DFT results

| formula | system | theory | remark | result |
|---|---|---|---|---|
| SiHCl₂ adsorbed on the Co/Si-terminated CoSi₂(110) surface | - | r²SCAN+rVV10//rev-vdW-DF2 | the same calculation in rev-vdW-DF2 missed its lab check | formation energy (against HCl(g), SiH4(g) and H2(g)) -2.90 eV |
| F on O's site in amorphous In-Ga oxide (In:Ga = 1:5) | at an O site originally bonded to Ga at 1.82 Å, Ga at 1.85 Å, In at 2.13 Å, Fermi level at the conduction band minimum, against ½F2 and ½O2 | HSE06 (relaxed in HSE06) | a learned potential made the glass; not checked against measurements; one site in one model; includes a lasting rearrangement of the glass | formation energy (charge -1) 0.97 eV |
| SiH₃ on Mo(110) with 10.7 preadsorbed Si atoms per nm² | lateral cell area: 1.12 nm² | r²SCAN+rVV10//rev-vdW-DF2 | the same calculation in rev-vdW-DF2 missed its lab check on clean surfaces | formation energy (against SiH4(g) and H2(g)) -0.90 eV; change in adsorption energy from the clean surface (positive if weaker) 1.46 eV |
| missing C atom near the interface of SiO₂ on the polar faces of 4H-SiC | 1.3 Å into the 4H-SiC from interface 1, the Si face, (0001), of 4H-SiC against SiO2, at a site bonded to 4 Si, Fermi level at the VBM of 4H-SiC, against graphite | HSE06 | one site in one model; the defect moves or rebonds away from this site; not checked against measurements | formation energy (charge +2) 1.53 eV; formation energy (charge +1) 3.02 eV |